Calculated properties

Within rev-vdW-DF2, the band of the bend of GeH bonded to three Ge (10 modes per cell) at the reacting site before the step Ge-H* + Hf(NMe2)4 → Ge-Hf(NMe2)3* + HNMe2 on Ge(111), with one H on each top Ge atom (1.2 nm² cell) is found to have a harmonic vibrational frequency (intensity-weighted average) of 533 cm-1.

Within DFT-PBEsol, the band of the Hf-O stretch of OH bonded to two Hf (mixed with the bend of OH bonded to two Hf; one mode per cell) at the reacting site after the step (O)2HfCl2* + H2O → (O)2HfCl(OH)* + HCl (earlier: HfCl4 binds at O-H and loses Cl as HCl, then the grafted group loses Cl as HCl to another O-H) on hydroxylated monoclinic HfO2(-111) with terminal and bridging OH densities of 2.3 and 2.3 nm⁻² respectively (cell covering 1.3 square nanometres) (remark: such values missed their lab check in r2SCAN+rVV10; the product may have lower forms) is found to have a harmonic frequency of 596 cm-1.

B on Al's site next to a vacancy of N in wurtzite AlN (P63mc) (charge +3, Cs symmetry, local vibrational mode: the highest of 2) was studied in RPBE at r²SCAN's lattice, where its harmonic vibrational frequency equals 990 cm-1.

The band of the Si-Cl stretch of Cl bonded to Si (one mode per cell) at the reacting site before the step Cl* + H* → HCl(g) (at the two atoms of one dimer (Si-Cl and C-H)) on slab of Si(001) with an otherwise unterminated 2×1 surface (cell covering 2.4 square nanometres) was studied in DFT-PBEsol, where its harmonic frequency equals 519 cm-1.

Within DFT-PBEsol, the band of the C-C stretch of CH3 bonded to C (one mode per cell) at the reacting site before the step Et* + H* → C2H6 (earlier: C2H6 dissociates at a bond to H) on clean Mo(110) (cell covering 1.1 square nanometres) (remark: such values missed their lab check in r2SCAN+rVV10) is found to have a harmonic frequency of 974 cm-1.

Within DFT-PBEsol, the band of the skeletal bend at Si bonded to three F and two Ru (mixed with the symmetric Ru-Si stretch of Si bonded to three F and two Ru; the higher in wavenumber of 2 such; one mode per cell) at the reacting site before the step F* + SiF3* → SiF4 (earlier: SiF4 dissociates at its bond to F) on clean Ru(0001) (cell covering 1.0 square nanometres) (remark: such values missed their lab check in r2SCAN+rVV10) is found to have a harmonic frequency of 429 cm-1.

Within r²SCAN+rVV10, a gain peak (mostly the N-H stretch of weakly hydrogen-bonded NH bonded to two Si) in the infrared difference spectrum (after less before, reacting groups only, field normal to the surface, 20 cm-1 line width) of the step O-H* + SiMe3(NMe2) → O-SiMe3* + HNMe2 on β-Si3N4(0001) with surface densities of 6.0 nm⁻² for OH and 6.0 nm⁻² for NH (cell covering 1.5 square nanometres) (remark: such values missed their lab check in r2SCAN+rVV10; the product may have lower forms) is found to have a harmonic frequency of 3529 cm-1.

The band of the Si-O stretch of OH bonded to Si (mixed with the bend of OH bonded to Si; motion of the slab's own bonds; 5 modes per cell) at the reacting site before the step O-H* + Hf(OEt)4 → O-Hf(OEt)3* + EtOH on hydroxylated α-cristobalite SiO2(101) (single silanols, 4.9 OH/nm²) (cell covering 1.6 square nanometres) was studied in DFT-PBEsol (remark: such values missed their lab check in r2SCAN+rVV10), where its harmonic vibrational frequency (intensity-weighted average) equals 905 cm-1.

Within DFT-r2SCAN, an oxygen interstitial defect neighboring a phosphorus dopant on a germanium site in zinc-blende Si0.5Ge0.5 (an ordered alloy, charge +1, Cs symmetry, local vibrational mode: the highest of 7, mainly a stretch of Si-O) is found to have a harmonic vibrational frequency of 1031 cm-1, an ω_harm (64-site cell, 1 k-point) of 1037 cm-1, an ω_harm (¹⁶O→¹⁸O at defect O) of 987 cm-1 and a harmonic frequency with one ²⁸Si atom 1.60 Å from the defect's O replaced by ³⁰Si of 1023 cm-1.

The band of the Hf-Cl stretch of Cl bonded to Hf (one mode per cell) at the reacting site after the step HfCl4 → HfCl3* + Cl* on adsorbate-free monoclinic ZrO2(-111) (cell covering 1.3 square nanometres) was studied in r²SCAN+rVV10 (remark: such values missed their lab check in r2SCAN+rVV10; the product may have lower forms; less sure, as it couples to atoms that were held), where its harmonic frequency equals 395 cm-1.

The band of the Ga-O stretch of O bonded to Ga and Si (mixed with the Si-O stretch of O bonded to Ga and Si; 2 modes per cell) at the reacting site after the step O-H* + O-SiH2(NEt2)* → (O)2SiH2* + HNEt2 (earlier: SiH2(NEt2)2 binds at O-H and loses NEt2 as HNEt2) on amorphous InGaZnO4 with 6.9 OH/nm² (cell covering 1.2 square nanometres) was studied in rev-vdW-DF2 (remark: such values missed their lab check in r2SCAN+rVV10; one small patch, and a learned potential made the glass; the product may have lower forms), where its harmonic vibrational frequency (intensity-weighted average) equals 520 cm-1.

The band of the Al-C stretch of CH3 bonded to Al (mixed with the rock of CH3 bonded to Al; one mode per cell) at the reacting site after the step AlMe3 → AlMe2* + Me* on clean Rh(111) (cell covering 1.0 square nanometres) was studied in DFT-PBEsol (remark: such values missed their lab check in r2SCAN+rVV10; the product may have lower forms), where its harmonic frequency equals 658 cm-1.

Within HSE06 at r²SCAN's lattice, a nitrogen dopant on an oxygen site neighboring an aluminum dopant on a titanium site in anatase (TiO2) (charge +1, C1 but nearly Cs symmetry, local vibrational mode: the only one, mainly a stretch of O-N) (remark: its lab check passed, but had no case like this) is found to have a harmonic vibrational frequency of 1234 cm-1.

Within rev-vdW-DF2, the band of the antisymmetric C-H stretch of CH3 bonded to Si (4 modes per cell) at the reacting site after the step SiMe3(NMe2) → SiMe3* + NMe2* on MgO(100) (bare) (cell covering 1.4 square nanometres) (remark: such values missed their lab check in r2SCAN+rVV10; the product may have lower forms) is found to have a harmonic vibrational frequency (intensity-weighted average) of 3011 cm-1.

An indium dopant on a gallium site neighboring a boron dopant on a gallium site in GaN (charge 0, C1 symmetry, local vibrational mode: the 5th highest of 7 found about its light atoms, in a phonon gap) was studied in DFT-r2SCAN (remark: its lab check passed, but had no case like this; the defect has a further local mode, which wasn't calculated), where its harmonic vibrational frequency equals 463 cm-1 and its mode wavenumber in the harmonic approximation (defect B as B-10 rather than B-11) equals 467 cm-1.

Within DFT-r2SCAN, a silicon dopant on a gallium site neighboring a nitrogen dopant on an arsenic site in GaAs (charge -1, Cs symmetry, local vibrational mode: the highest of 5, shared by the defect's Si and N) is found to have a harmonic vibrational frequency of 822 cm-1, an ω_harm (64-site cell, 1 k-point) of 819 cm-1, a harmonic vibrational frequency with the defect's ¹⁴N replaced by ¹⁵N of 802 cm-1 and a harmonic frequency with the defect's ²⁸Si replaced by ³⁰Si of 816 cm-1.